DFT results

Within r2SCAN+SOC, the (010) surface of Rh<sub>5</sub>Sn (space group Cmmm) (11.6-Å-thick slab) (remark: doubtful: it includes the strain energy of another functional's geometry) is found to have a surface energy per unit area of 2.61 J m-2.
Within HSE06, the (110) surface of Ta<sub>5</sub>W (space group P4/mmm) (4.6-Å-thick slab) (remark: doubtful: it includes the strain energy of another functional's geometry) is found to have a surface energy per unit area of 2.80 J m-2.
The (110) surface of Zr2TaRh (space group P4/mmm) (4.6 Å film) was studied in vdW-DF3-opt2 (remark: doubtful: it includes the strain energy of another functional's geometry), where its surface energy per unit area equals 1.90 J m-2.
Within HSE06, the (101) surface of ScV2Ga4 (space group I4/mmm) (4.0 Å film) (remark: doubtful: it includes the strain energy of another functional's geometry) is found to have a surface energy per unit area of 1.53 J m-2.
The (10-10) surface of Pt<sub>2</sub>RuSc<sub>3</sub> (space group P-3m1) (15.8-Å-thick slab) was studied in PBEsol, where its surface energy per unit area equals 1.74 J m-2.
Within PBEsol, the (110) surface of Co<sub>4</sub>Hf<sub>5</sub>Zr (space group P4/mmm) (4.4-Å-thick slab) is found to have a surface energy per unit area of 1.73 J m-2.
Within PBEsol, the (001) surface of Ag<sub>3</sub>Au<sub>2</sub>In<sub>2</sub> (space group C2/m) (13.1-Å-thick slab) is found to have a surface energy per unit area of 0.87 J m-2.
Within r2SCAN, the (010) surface of Ba<sub>3</sub>O<sub>6</sub>W (space group C2/m) (6.1-Å-thick slab) is found to have a surface energy per unit area of 0.63 J m-2.
Within HSE06, the (100) surface of Bi<sub>2</sub>Se<sub>3</sub> (space group P2<sub>1</sub>/m) (14.4-Å-thick slab) is found to have a surface energy per unit area of 0.08 J m-2.
Within r2SCAN, the (010) surface of marcasite-type OsTe<sub>2</sub> (16.0-Å-thick slab) is found to have a surface energy per unit area of 1.15 J m-2.
The (110) surface of MgZrN2 (space group I41/amd) (14.1 Å film) was studied in r2SCAN+rVV10, where its surface energy per unit area equals 2.98 J m-2.
The (101) surface of Rh<sub>5</sub>Zn (space group P4/mmm) (10.5-Å-thick slab) was studied in HSE12s (remark: doubtful: it includes the strain energy of another functional's geometry), where its surface energy per unit area equals 2.26 J m-2.
Within HISS, the (101) surface of Pt<sub>5</sub>Ta<sub>4</sub>Zn (space group P4/mmm) (11.1-Å-thick slab) (remark: doubtful: it includes the strain energy of another functional's geometry) is found to have a surface energy per unit area of 2.86 J m-2.
The (0001) surface of Al<sub>4</sub>Cu (space group R-3m) (11.1-Å-thick slab) was studied in HSE06 (remark: doubtful: it includes the strain energy of another functional's geometry), where its surface energy per unit area equals 0.76 J m-2.
The (010) surface of Pb<sub>5</sub>S<sub>7</sub>Sn<sub>2</sub> (space group P-1) (13.0-Å-thick slab) was studied in rev-vdW-DF2 (remark: doubtful: it includes the strain energy of another functional's geometry), where its surface energy per unit area equals 0.41 J m-2.
Within vdW-DF2, the (001) surface of CoGeZr (space group P4/nmm) (12.8-Å-thick slab) is found to have a surface energy per unit area of 1.05 J m-2.
The (10-10) surface of GaNiV (space group P6<sub>3</sub>/mmc) (10.7-Å-thick slab) was studied in r2SCAN, where its surface energy per unit area equals 2.13 J m-2.
The (10-10) surface of WCo4Al (space group P-3m1) (12.0 Å film) was studied in MACE-MPA-0 (machine-learned potential), where its surface energy per unit area equals 2.26 J m-2.
Within PET-OMat-S (machine-learned potential), the (001) surface of Ag<sub>2</sub>Au<sub>8</sub>Cr (space group P-1) (7.6-Å-thick slab) (remark: not the ground state) is found to have a surface energy per unit area of 0.93 J m-2.
Within PET-OMat-S (machine-learned potential), the (101) surface of AuIn<sub>4</sub>Pd (space group P4/mmm) (7.4-Å-thick slab) is found to have a surface energy per unit area of 0.52 J m-2.
The (10-10) surface of KTe<sub>2</sub>Y (space group R-3m) (12.8-Å-thick slab) was studied in MACE-MPA-0 (machine-learned potential), where its surface energy per unit area equals 0.81 J m-2.
The (11-20) surface of AlAs<sub>3</sub>Ga<sub>3</sub>P (space group P3m1) (9.9-Å-thick slab) was studied in r2SCAN+D4, where its surface energy per unit area equals 0.82 J m-2.
Within HSE06, the (100) surface of In3Ga2Sn2 (space group C2/m) (10.2 Å film) (remark: doubtful: it includes the strain energy of another functional's geometry) is found to have a surface energy per unit area of 0.41 J m-2.
Within PET-OMat-S (machine-learned potential), the (110) surface of MoNiP (space group Pnma) (9.2 Å film) is found to have a surface energy per unit area of 1.91 J m-2.
The (10-10) surface of RuZn<sub>2</sub>Zr<sub>3</sub> (space group P-3m1) (15.9-Å-thick slab) was studied in SCAN+rVV10 (remark: doubtful: it includes the strain energy of another functional's geometry), where its surface energy per unit area equals 2.00 J m-2.
The (110) surface of BaCd2 (space group Imma) (4.4 Å film) was studied in PBEsol, where its surface energy per unit area equals 0.63 J m-2.
Within r2SCAN+rVV10, the (11-20) surface of Co<sub>2</sub>HfP<sub>2</sub> (space group P-3m1) (12.7-Å-thick slab) is found to have a surface energy per unit area of 2.35 J m-2.
The (001) surface of Au<sub>2</sub>BiInSn (space group C2/m) (8.1-Å-thick slab) was studied in r2SCAN, where its surface energy per unit area equals 0.35 J m-2.
The (110) surface of Pd4Cu5 (space group I4/mmm) (11.3 Å film) was studied in MACE-MPA-0 (machine-learned potential), where its surface energy per unit area equals 1.41 J m-2.
The (100) surface of Ag<sub>3</sub>GaPd<sub>4</sub> (space group I4/mmm) (6.2-Å-thick slab) was studied in HSE06 (remark: doubtful: it includes the strain energy of another functional's geometry), where its surface energy per unit area equals 1.08 J m-2.
The (001) surface of BaCuSe<sub>2</sub> (space group P4/nmm) (9.4-Å-thick slab) was studied in PBEsol, where its surface energy per unit area equals 0.27 J m-2.
Within TM, the (001) surface of AlMo (space group Fd-3m) (6.2-Å-thick slab) (remark: doubtful: it includes the strain energy of another functional's geometry) is found to have a surface energy per unit area of 2.67 J m-2.